DFT (PBE) run on rock-salt lanthanum arsenide, under biaxial strain of +4.5% in the (001) plane, other dimensions fixed finished: lowest ω_opt(Γ) (< 0 if imaginary) = 75.24 1/cm